Task: estimate the r²SCAN result for Nd2Ru3Si3 (P4/nmm) (plane: (0 0 1), along: 1 0 0).
Answer: ideal shear strength of the (001) planes along a 4.1 GPa and shear strain at the peak stress 11 %